{"formula": "B2 Co3 O6", "sg": "Pnnm, No. 58", "case": "point defect Al_Co (site 1 of 2), 1 in 12", "xc": "r²SCAN+rVV10", "remark": "not the ground state", "total spin magnetic moment of the cell [μB]": 32, "maximum spin magnetic moment on a single atom [μB]": 2.622}
{"formula": "SrPdIn4", "sg": "P21/m", "case": "Ag substituting for Pd, 1 in 4", "xc": "r²SCAN+rVV10", "near-Fermi-level density of states (DOS, window half-width ≈ 0.4 eV) [states/eV per atom]": 0.345}
{"formula": "Ag2 Na1 Se2 Tl1", "sg": "P-3m1, No. 164", "case": "(11-20) slab, 4.5 Å film", "xc": "MS1", "ionization potential [eV]": 4.2}
{"formula": "N2 O1 Zr8", "sg": "C2/m, No. 12", "case": "(010) slab, 7.6 Å film", "xc": "DFT (PBEsol)", "near-Fermi-level density of states (DOS, window half-width ≈ 0.2 eV) [states/eV per atom]": 0.802}
{"formula": "AlNbO4", "sg": "F-43m", "case": "neutral Nb vacancy, 24-atom cell", "xc": "DFT (r2SCAN)", "total spin magnetic moment of the cell [μB]": 5, "maximum spin magnetic moment on a single atom [μB]": 1.040}
{"formula": "Al2 Cu1 Pt1 Ti2", "sg": "P-6m2, No. 187", "case": "(11-20) slab, 8.7 Å film", "xc": "PET-OMAD-S (machine-learned potential)", "surface energy [J/m2]": 1.9}
{"formula": "Ge1 Mn1 Pt1", "sg": "P-6m2, No. 187", "case": "(11-20) slab, 8.5 Å film", "xc": "hybrid DFT (HSE06)", "near-Fermi-level density of states (DOS, window half-width ≈ 0.2 eV) [states/eV per atom]": 0.313, "spin polarization ratio near the Fermi energy [%]": -36.53, "maximum spin magnetic moment on a single atom [μB]": 4.307}
{"formula": "YSeF", "sg": "P63/mmc", "xc": "DFT (r2SCAN)", "calculated Eg [eV]": 2.2}
{"formula": "Mo3VSe3Te5", "sg": "P3m1", "case": "Ga substituting for Mo (site 2 of 3), 1 in 9", "xc": "PET-OMat-S (machine-learned potential)", "remark": "doubtful: it includes the strain energy of another functional's geometry", "substitution energy E_sub [eV]": 2.5}
{"formula": "Co1 Cr1 Li2 O4", "sg": "P2/m, No. 10", "xc": "DFT (PBEsol)", "maximum spin magnetic moment on a single atom [μB]": 2.322}
{"formula": "Y4InSnC2", "sg": "P-6m2", "case": "(11-20) surface, 8.9 Å film", "xc": "DFT (r2SCAN)", "remark": "doubtful", "near-Fermi-level density of states (DOS, window half-width ≈ 0.2 eV) [states/eV per atom]": 0.451}
{"formula": "vanadium sesquioxide", "sg": "C2/m, No. 12", "case": "(001) slab, 12.9 Å film", "xc": "DFT (r2SCAN)", "magnetic moment per atom [μ_B/atom]": 0.6}